loss of one H atom from adsorbed HCOOH to the Ru(10-15) surface, leaving COOH* and H*, at an oxygen precoverage of 8.9 atoms per nm², in-plane cell area 1.35 nm²; optB88-vdW//rev-vdW-DF2 (remark: the same calculation in rev-vdW-DF2 missed its lab check on clean surfaces' barriers; the layer rearranges into a higher form than its reference, and a lower one may exist; the search may have missed a lower arrangement of the layer; any barrier to entering the layer is left out); Ea,app (from the gas-phase reactant): 0.02 eV